DFT results

DFT (r2SCAN) predicts that monoclinic In3Pd2Mg4 (space group C2/m) has a resistivity times mean free path along worst axis of 23.8 ×10⁻¹⁶ Ω m².